Calculated properties

According to optB88-vdW, BaTiS3 in P3m1 has an elastic constant C13 of 46.13 GPa, an elastic constant C33 of 85.36 GPa and an elastic constant C44 of 34.79 GPa.
According to PBE, IrPtCu6 in P-6m2 has a density of states within about 0.2 eV of the Fermi level of 0.594 states/eV per atom.
According to optB88-vdW, Sn3S4Se2 in P-3m1 has a hole mass (harmonic mean over directions) of 0.684 m_e.
At the HSE06 level, HfO8Sn3 in Pmmm (at 6 GPa) shows a calculated band gap of 2.59 eV.
According to PBE, wurtzite aluminium phosphide (+3% uniaxial strain along [1-100]) has an energy relative to the unstrained cell of 7.187 meV/atom and a uniaxial stress, positive in tension of 3.702 GPa.
At the PBEsol level, O8Si2SnTi in Immm (on the lattice of SnGeSi2O8) shows a calculated smallest direct gap of 1.873 eV.
According to PBE+D3(BJ), AlN4P3 in Imm2 has a volume of 12.5 Å³ per atom.
At the LDA level, V3Mn3Sn2 in Amm2 (+0.8% biaxial strain in the (001) plane) (remark: doubtful) shows a density of states within about 0.2 eV of the Fermi level of 0.926 states/eV per atom, a spin polarisation near the Fermi level of 21.84 % and a largest spin moment on one atom of 1.825 μB.